r²SCAN+U run on Tm2CuO4 in I4/mmm, tetragonal finished: formation energy = -3.10 eV/atom
r²SCAN run on Cr6Ru in P21/m, monoclinic finished: largest atomic moment = 2.59 μB, lead of parallel spins over the best other order = -298 meV per magnetic atom
r²SCAN+rVV10 run on ZrNO4 in P-1, triclinic finished: formation energy = -1.96 eV/atom
r²SCAN run on Nb3V2Ge in C2/c finished: largest atomic moment = 0.15 μB, magnetisation = 0.00 T, size of the spin polarisation at Fermi level = 0.00 %
r²SCAN run on BaSiBi in P1, triclinic finished: density = 5.74 g/cm³, energy above competing phases = 132 meV/atom, cohesive energy = 3.59 eV/atom, states at Fermi level = 0.15 per eV per atom
r²SCAN+rVV10 run on Ca5Sb3 (10-12) surface in P63/mcm, hexagonal finished: surface energy = 0.68 J/m2
r²SCAN+U run on CaCu3O4 in P2/m, monoclinic finished: volume = 11.1 Å³/atom
r²SCAN+rVV10 run on LaAgMgSe3 in Amm2, orthorhombic finished: magnetic moment = 0.00 μB/atom
r²SCAN run on SrInRhO4 in P21/m, monoclinic finished: formation energy = -1.90 eV/atom
r²SCAN run on BaSiF6 in R-3m finished: magnetic moment = 0.00 μB/atom
r²SCAN+rVV10 run on TiIr2O7 in C2/m, monoclinic finished: calculated band gap = 0.00 eV
r²SCAN+rVV10 run on GeSb2O7 in P42/m, tetragonal finished: calculated band gap = 1.68 eV